Calculated properties

Ti on an interfacial Si site (coincidence interface, Si-terminated CoSi2(111) / N-terminated WC-type TaN(0001)), substitution at the most compressed Si site, coverage one solute per 0.86 nm², 7 and 12 surface cells matched, relative rotation 10.9°, TaN strained -2.2% and -2.2% | DFT (r2SCAN) (remark: not checked against measurements; an idealized interface, with no sites tried inside the TaN; a lower structure may exist; the clean interface may be only metastable) | segregation energy from a substitutional site in bulk CoSi2 (negative if bound) -2.11 eV
CuAl2 (space group I4/mcm), randomly placed Zn atoms on Al sites, 6.2 per 100 lattice sites, or 9% of the Al sites | DFT-PBEsol | shortest distance from Zn to the nearest Zn 2.74 Å | shortest distance from Zn to the nearest Cu 2.54 Å | shortest distance from Zn to the nearest Al 2.68 Å | shortest distance from Cu to the nearest Cu 2.38 Å | shortest distance from Cu to the nearest Al 2.53 Å | shortest distance from Al to the nearest Al 2.69 Å
AlN, Be–Li defect pair (Be_Al–Li_Al), ground-state configuration in each charge state | hybrid DFT (HSE06) (remark: the spin is unsure; not checked against measurements) | relaxation volume (charge 0) 0.2 Å³ | slope of the formation energy with tensile biaxial strain in the (001) plane (charge 0) -12 meV/% | slope of the formation energy with tensile strain under uniaxial stress along [100] (charge 0, minimum over orientations) -12 meV/% | slope of the formation energy with tensile strain under uniaxial stress along [100] (charge 0, maximum over orientations) 3 meV/%
tetragonal P4mm PbZr0.5Ti0.5O3(001) slab between two Co-terminated CoAl(001) contacts held at the same potential, 16 cation planes thick, ending in (Zr,Ti)O2 below and PbO above, ordered alloy, CsCl-type CoAl strained to fit the film, abrupt single-domain model | r²SCAN+rVV10 (remark: not checked against measurements; sensitive to spin; a band edge is near the Fermi level in r2SCAN+rVV10, so carriers may spill into the film) | difference between the polarities in the two interfaces' mean electron barrier (polarized up minus down) 0.10 eV
a-InGaZnO4, reaction Zn-O + CH3OH → Zn-OCH3 + H-O of one molecule with one Zn-O bond, one typical site, d(Zn–O) = 1.95 Å, ∠Zn–O–X = 93°, 93° and 127° to this bond, attacked Zn coordination 4 O, leaving O coordination 2 Zn + 2 In | rev-vdW-DF2 on r²SCAN+rVV10 geometries (remark: the same calculation in r2SCAN+rVV10 missed its lab check on reaction energies; a learned potential made the glass; other bonds change too; the search is unsure in glasses with a metal; the molecule falls apart with no barrier; the attacked bond doesn't fully break; includes a lasting rearrangement of the glass) | reaction energy (from the free gas and the empty glass, negative if favourable) 2.86 eV
rutile GeO2, Ga–Si defect pair (Ga_Ge–Si_Ge), charge -1, atom: O with 1 Si at 1.75 Å, 1 Ge at 1.87 Å and 1 Ga at 1.95 Å, 1.8 Å from the defect | HSE06 ΔSCF on r²SCAN geometries (remark: such values missed their lab check) | core-level O 1s binding-energy shift (relative to the perfect crystal) -0.72 eV
Si(110), with one H on each top Si atom, ordered monolayer of the alkene C6H12 (Si-H* + R-CH=CH2 → Si-CH2CH2R*, R = butyl), 4.79 molecules per nm², 2 per cell | rev-vdW-DF2 (remark: this kind of calculation missed its lab check) | monolayer thickness (from the uncoated surface's top atom to the molecules', not counting H) 8.0 Å
bixbyite In2O3 (space group #206), Hf–vacancy defect pair (Hf_In–V_O), In site surrounded by 6 O atoms averaging 2.19 Å away, m_tot(q = +3) = 0 μB, m_tot(q = +2) = 1 μB | hybrid DFT (HSE06) (remark: the pair isn't bound at some charges; such values missed their lab check) | relaxation energy (charge +3, from the geometry of charge +2) 0.68 eV | Huang Rhys factor (charge +3, from the geometry of charge +2) 24 | effective phonon energy (charge +3, along the +3/+2 configuration coordinate) 22 meV | effective phonon energy (charge +2, along the +3/+2 configuration coordinate) 15 meV
a-GeSe2, reaction Se-Se + H2S → Se-SH + H-Se of one molecule with one Se-Se bond, at one 2.36 Å bond picked as typical, with the attacked Se bonded to 1 Ge and 1 Se, and the leaving Se to 1 Se and 1 Ge at an angle of 101° to the bond | r²SCAN on r²SCAN+rVV10 geometries (remark: not checked against measurements; a learned potential made the glass) | energy of the molecule beside the bond before it reacts (relative to the free gas and the empty glass) -0.01 eV
cubic diamond (C), Sb at a substitutional site (Sb_C), charge 0, spin 1/2, about C3v symmetry, nucleus: C with 4 C at 1.53 to 1.55 Å, 4.39 Å from the atom with the most spin, mean of 3 alike | r²SCAN on HSE06 geometries (remark: the cell is far too small for this state) | net spin on the atom (in its Voronoi cell) 0.009 electrons
θ-Al2O3 (space group #12), N–N defect pair (N_O–N_O), charge +1, spin 1/2, on the O site with 3 Al at a mean 1.79 Å and the O site with 3 Al at a mean 1.79 Å, about C2h symmetry, nucleus: Al with 5 O at 1.85 to 2.00 Å and 1 N at 2.04 Å, 2.04 Å from the atom with the most spin, mean of 2 alike | r²SCAN on HSE06 geometries (remark: this charge is never the stable one; the isotropic part lacks core polarization) | isotropic ²⁷Al hyperfine coupling a -13.1 MHz | axial ²⁷Al hyperfine coupling b (A∥ = a + 2b) 0.41 MHz
CH2 adsorbate on the CoSi(100) slab with mixed Co–Si termination and a pre-existing adlayer of 6.8 CH3 units per nm², in-plane cell area 1.17 nm² | rev-vdW-DF2 (remark: the layer rearranges into a higher form than its reference, and a lower one may exist) | net Bader charge on the adsorbate -0.92 e | work function change on adsorption 0.22 eV | highest harmonic wavenumber of the adsorbate 3031 cm-1
HfO2 (space group #29), F–vacancy defect pair (F_O–V_O), charge 0, spin 1/2, on the O site with 3 Hf at a mean 2.10 Å and the O site with 4 Hf at a mean 2.18 Å, about C1 symmetry, nucleus: Hf with 6 O at 2.06 to 2.22 Å, 3.25 Å from the atom with the most spin | hybrid DFT (HSE06) (remark: hardly checked against measurements for such a metal; the electron may be partly the host's own; the orbital term is left out, and may be large; the isotropic part lacks core polarization) | isotropic ¹⁷⁷Hf hyperfine coupling a -5.16 MHz | axial ¹⁷⁷Hf hyperfine coupling b (A∥ = a + 2b) 5.57 MHz
thermal ALD of ZrAl3 on Al-terminated D023-ZrAl3(110) from ZrI4, then AlH3(N(CH3)3), doses: 10 Pa for 2 s then 100 Pa for 10 s, with 5 s purges | a mean-field microkinetic model on r²SCAN+rVV10//rev-vdW-DF2 (worse than guessing on published processes) (remark: this model missed its lab check; some by-products' volatility is assumed; the cycles deposit an excess of the co-reactant's metal, off the film's composition; the co-reactant alone keeps depositing its own metal) | net Al growth per cycle (200 °C) 140000 atoms/nm² | net Zr growth per cycle (200 °C) 1.1 atoms/nm²
Mo(110), with half a layer of O in threefold hollows (2×1), Cl atom (in Cl4W; bonded to W; one of 2 alike) of reacted WCl5 (split into Cl4W (on Mo and O) and Cl (on Mo)), coverage 0.89 per nm² | r²SCAN+rVV10 (remark: other products may be lower) | bond length Cl-W 2.33 Å | height above the adsorbate-free surface's top heavy atom 2.2 Å
rhombohedral AlLaO3 (space group #167), C on the La site (C_La), chemical potentials referenced to the elemental phases | rev-vdW-DF2 with HSE06 band edges (remark: not checked against measurements) | formation energy with Fermi level in mid gap 10.66 eV | most stable charge with Fermi level in mid gap 1 e
bare Ge(100), with buckled dimers (p(2×2)), C atom (bonded to 2 C and O) of intact adsorbed hexafluoroacetylacetone (enol), coverage 0.78 per nm² | PBEsol ΔSCF on r²SCAN+rVV10 geometries (remark: its lab check passed, but had no case like this; less sure, as electrons probably drifted into a level that the hole pulls down) | core-level C 1s binding energy (from the vacuum level of the adsorbate-free surface, calibrated to one measured line) 290.89 eV
gas-phase dissociative electron attachment e⁻ + P(NEtMe)2(OH) → P(NEtMe)2 + OH⁻ | ωB97M-V//ωB97X-D3(BJ) (remark: not checked against measurements) | thermochemical threshold energy at 0 K 2.48 eV
indium zinc oxide (amorphous, 5 In per 1 Zn), In atom (neighbours O at 2.11, 2.12, 2.13, 2.24, 2.26 and 2.34 Å; nearest metal Zn at 2.94 Å; 2.69 Å from the defect) at interstitial H (charge +1; as a hydroxyl; nearest metals Zn at 2.5 Å, Zn at 2.5 Å, In at 2.7 Å, In at 2.7 Å and In at 2.8 Å) | DFT (r2SCAN) (remark: not checked against measurements; a learned potential made the glass; without the cell's charged background, about 0.2 eV higher per unit of positive charge; with the core hole its sign may differ) | initial-state In 1s binding-energy shift (relative to its element's mean in the defect-free film) -0.18 eV | initial-state In 1s binding-energy shift (relative to the same atom without the defect) -0.20 eV
indium gallium oxide (amorphous, 1 In per 1 Ga), O atom (bonded to 2 In and 1 Ga at 1.80 to 2.24 Å), non-defective cell, melt-quench realization 7 | DFT (r2SCAN) (remark: such values missed their lab check; a learned potential made the glass) | quadrupole coupling C_Q of ¹⁷O 4.75 MHz | field-gradient asymmetry η 0.21
the transition state for diffusion of H into the Si-terminated ZrSi2(021) surface, axes c < a < b, the most weakly bound atom of an adsorbed layer of 9.8 H atoms/nm² (6 per cell), with the others left on the surface, between its most stable site on the surface and that up to 2.58 Å deep | rev-vdW-DF2 | height of H above the clean surface's top atoms -2.53 Å | distance from H to the nearest Si 1.73 Å | distance from H to the nearest Zr 1.92 Å | distance from H to the nearest other H of the layer 3.67 Å | Bader charge of H -0.50 e
GaN, Cd–Be defect pair (Cd_Ga–Be_i), charge +1, C1 but nearly Cs symmetry, local vibrational mode: the 6th highest of 7, in a phonon gap | DFT (r2SCAN) | share of the mode's kinetic energy (on an N 1.67 Å from the defect's Be) 0.34 | share of the mode's kinetic energy (on an N 1.68 Å from the defect's Be) 0.33 | share of the mode's kinetic energy (on the defect's Be) 0.15 | share of the mode's kinetic energy (on a Ga 2.29 Å from the defect's Be, the higher in share of 2 such) 0.04 | share of the mode's kinetic energy (on a Ga 2.29 Å from the defect's Be, the lower in share of 2 such) 0.04
insertion reaction WO2Cl2 + GeH2 → WO2(GeH2Cl)Cl in the gas phase | ωB97X-D3(BJ) | transition-state entropy at 298 K and 1 bar (relative to the separated reactants, singlet path, step 2 of 2) -160.7 J/(mol K) | zero-point contribution to the transition-state enthalpy (relative to the separated reactants, singlet path, step 2 of 2) 13.4 kJ/mol
amorphous Ga-Zn oxide (Ga:Zn = 2:1), O atom (bonded to 2 Ga and 1 Zn at 1.83 to 1.96 Å), defect-free, quenched sample 5 | HSE06 on r²SCAN geometries (remark: such values missed their lab check; a learned potential made the glass) | quadrupole coupling C_Q of ¹⁷O 5.40 MHz